Calculated properties

* AsGaSe2Te [Cm], sheet, 1 layer: HSE06 hybrid DFT calculated smallest direct gap 0.330 eV